Relaxed structures from a DFT study of B on Si's site next to Si on Hf's site in HfSiO4 (I41/amd)

They can include metastable forms, forms that only their symmetry keeps from distorting, and reference structures, such as a clean host or a free molecule. Many lattices were held, and may come from another functional. Learned potentials proposed many of the starting structures, and made any amorphous part.

A supercell with the defect (1 B, 29 Hf, 120 O and 30 Si atoms, net moment 1 μB), relaxed in HSE06:
180
Lattice="9.8718 3.2906 8.9562 3.2906 -9.8718 -8.9562 -3.2906 9.8718 -8.9562" pbc="T T T"
O 0.026 0.432 -16.747
Si -0.006 1.656 -15.669
O 1.329 -1.566 -15.261
O 1.202 1.677 -14.576
Hf 3.279 1.698 -14.152
O 3.215 -0.532 -13.944
O -0.002 3.73 -13.095
Si 3.298 -1.689 -12.737
Hf -0.007 1.657 -12.681
O 2.095 1.626 -12.286
O 4.504 1.598 -12.298
O 2.052 -5.018 -12.242
O 4.519 -1.556 -11.66
O 2.098 -1.568 -11.621
Si 3.296 -4.944 -11.212
Si 3.304 1.638 -11.192
Hf -0.003 4.939 -11.174
O 0.002 0.425 -10.797
O 6.592 0.43 -10.805
O 0.019 2.845 -10.787
O 6.588 2.849 -10.794
O 3.286 -6.137 -10.093
O 3.291 -3.709 -10.143
O 3.313 0.441 -10.1
O 3.302 2.862 -10.128
Hf 3.279 -8.202 -9.714
Hf 3.301 -1.635 -9.727
Si 0.007 1.629 -9.702
Si 6.596 1.64 -9.713
Hf 3.28 4.946 -9.699
O 1.221 -1.659 -9.295
O 5.372 -1.644 -9.312
O -1.215 4.874 -9.318
O 5.365 4.916 -9.284
O 1.202 4.952 -9.296
O 5.368 -4.926 -8.631
O 1.23 1.602 -8.635
O 5.394 1.644 -8.619
O 7.826 1.639 -8.637
O -1.019 8.364 -8.421
Hf 3.279 -4.925 -8.219
Si 6.582 -1.633 -8.223
Hf 3.297 1.648 -8.21
Si -0.018 4.898 -8.199
Si 6.578 4.932 -8.206
O 3.278 -7.007 -7.794
O 3.298 -2.857 -7.804
O 3.309 -0.431 -7.802
O 3.287 3.73 -7.804
O 3.273 6.161 -7.792
O 0.033 3.619 -7.194
O 6.57 -2.844 -7.136
O 6.582 -0.42 -7.138
O 6.605 3.715 -7.128
O -0.124 6.027 -7.084
O 6.566 6.148 -7.123
O 1.238 8.258 -6.793
Hf 6.574 -4.904 -6.728
Si 3.301 -1.644 -6.72
Hf 0.006 1.633 -6.712
Hf 6.601 1.644 -6.714
Si 3.288 4.945 -6.718
Si -0.363 8.75 -6.73
O 2.05 -4.928 -6.293
O 4.488 -4.93 -6.31
O 2.099 1.634 -6.31
O 8.756 1.634 -6.334
O 4.529 1.653 -6.308
O 4.279 8.22 -6.194
O 8.645 -1.635 -5.659
O 4.515 4.926 -5.651
O 2.083 -1.65 -5.642
O 4.509 -1.639 -5.627
O 2.094 4.935 -5.624
O 8.652 4.938 -5.634
Hf -0.012 4.968 -5.284
Si 3.277 -4.926 -5.22
Hf 6.588 -1.638 -5.223
Si 3.31 1.653 -5.229
Si 9.939 1.656 -5.22
Hf 6.575 4.929 -5.221
B 3.686 8.222 -4.946
O 6.568 -6.138 -4.805
O 6.576 -3.716 -4.819
O -0.005 0.418 -4.802
O 6.605 0.439 -4.82
O -0.004 2.844 -4.838
O 6.605 2.852 -4.819
O 6.551 7.018 -4.813
O -0.022 6.849 -4.616
O 9.945 0.431 -4.163
O 9.902 2.871 -4.159
O 3.397 7.094 -4.191
O 3.406 9.36 -4.197
O 9.854 -3.755 -4.13
O 3.292 -3.713 -4.134
O 3.306 0.439 -4.144
O 3.315 2.865 -4.144
Hf 3.282 4.965 -3.761
Si 6.577 -4.919 -3.726
Hf 9.89 -1.671 -3.735
Hf 3.291 -1.639 -3.724
Si 6.601 1.644 -3.726
Si -0.005 1.654 -3.742
Si 6.583 8.227 -3.724
O 7.801 -1.646 -3.355
O 1.212 -1.646 -3.348
O 5.368 -1.643 -3.279
O 1.249 4.879 -3.29
O 5.369 4.929 -3.33
O 7.792 4.934 -3.319
O 7.795 -4.954 -2.656
O 1.209 1.658 -2.659
O 7.824 1.659 -2.662
O 7.804 8.221 -2.662
O 5.365 -4.911 -2.646
O 5.385 1.63 -2.643
O 5.39 8.24 -2.623
Hf 3.288 1.66 -2.258
Hf 3.289 8.228 -2.271
Hf 9.861 -4.947 -2.238
Si 6.62 -1.646 -2.233
Hf 9.898 1.642 -2.239
Si 6.575 4.923 -2.24
O 3.287 6.158 -1.854
O 9.834 -2.87 -1.802
O 3.189 -2.847 -1.79
O 3.222 -0.418 -1.825
O 9.856 -0.438 -1.817
O 3.326 3.723 -1.824
O 6.691 -2.873 -1.173
O 6.699 -0.418 -1.176
O 6.571 3.709 -1.158
O 6.579 6.138 -1.161
O 6.661 10.322 -1.136
Si 3.292 4.948 -0.761
Si 3.334 -1.622 -0.731
Si 9.854 -1.649 -0.729
Hf 6.594 1.628 -0.742
Hf 6.594 8.209 -0.746
O 2.059 1.711 -0.357
O 11.085 -4.941 -0.329
O 4.493 1.603 -0.311
O 8.665 1.647 -0.332
O 4.514 8.244 -0.332
O 4.723 -1.632 0.051
O 8.655 4.9 0.323
O 4.5 4.959 0.331
O 8.658 -1.646 0.398
O 11.07 -1.644 0.35
Si 9.879 1.632 0.746
Si 3.254 1.708 0.723
Hf 6.585 4.924 0.747
Hf 6.592 11.517 0.721
Hf 6.592 -1.653 0.768
O 6.574 7.013 1.146
O 6.574 0.411 1.164
O 6.566 2.839 1.162
O 6.63 9.452 1.167
O 9.859 0.418 1.832
O 3.081 0.513 1.843
O 9.884 2.838 1.833
O 3.308 2.881 1.836
Si 6.571 1.621 2.241
Si 6.584 8.22 2.236
Hf 9.839 -1.649 2.269
O 7.783 4.915 2.644
O 5.356 4.929 2.651
O 5.342 1.594 3.309
O 7.786 1.645 3.324
O 7.762 8.156 3.346
Hf 9.877 1.65 3.725
Si 6.574 4.911 3.732
O 9.841 -0.439 4.14
O 6.572 3.685 4.803
Hf 6.601 1.599 5.203
O 8.665 1.633 5.655
O 8.657 4.93 6.309
Si 9.898 1.648 6.713
O 9.925 2.854 7.81
